Within GFN1-xTB (tight binding), In4GaAlN6 [P3m1] is found to have an elastic constant C44 of 26.81 GPa, a Poisson's ratio from the Hill-averaged bulk and shear moduli of 0.328, a calculated Vickers hardness (empirical relation) of 4.847 GPa, a longitudinal acoustic velocity (polycrystalline average) of 4.732 km s⁻¹, a polycrystalline transverse sound velocity of 2.393 km s⁻¹ and a ΘD (elastic) of 318.3 K.

ThIrCd [P-62m] was studied in MACE-MPA-0 (machine-learned potential), where its lowest ω_opt(Γ) (< 0 if imaginary) equals 40.53 cm⁻¹.